First-principles data

When a periodically ordered alloy containing 1 B_In per 8 In lattice sites in InP (F4̄3m) (neutral In₇BP₈ supercell, space group F4̄3m, uniaxial tension along [111], all other stress components relaxed) is calculated with RPBE, the true tensile stress (at 4.4% tensile strain) is 3.93 GPa. When a periodically ordered alloy containing 1 P_N per 8 N lattice sites in TiN (Fm3̄m) (neutral Ti8N7P cell of symmetry Fm-3m, in tension along [100], other stresses relaxed) is calculated with DFT (PBEsol), the true tensile stress (at 1% tensile strain) is 5.02 GPa, the true tensile stress (at 2.5% tensile strain) is 11.6 GPa, the true tensile stress (at 5% tensile strain) is 20.1 GPa, the true tensile stress (at 7.5% tensile strain) is 26.2 GPa, the true tensile stress (at 10% tensile strain) is 30.2 GPa and the true tensile stress (at 12.5% tensile strain) is 31.7 GPa.